Simulation summary

r²SCAN gives tetragonal NbAl3 [I4/mmm, no. 139] (D0₂₂, (110)[1-10] shear, other stress components relaxed) (remark: past the first instability in r2SCAN) a d(Nb–Al) of the most stretched bond at shear strain γ = 19.2% of 3.046 Å, a d(Nb–Al) of the most stretched bond at shear strain γ = 20.2% of 3.055 Å, a d(Nb–Al) of the most stretched bond at shear strain γ = 21% of 3.063 Å, a d(Nb–Al) of the most stretched bond at shear strain γ = 21.9% of 3.071 Å, a d(Nb–Al) of the most stretched bond at shear strain γ = 22.8% of 3.078 Å and a d(Nb–Al) of the most stretched bond at shear strain γ = 24.5% of 3.094 Å.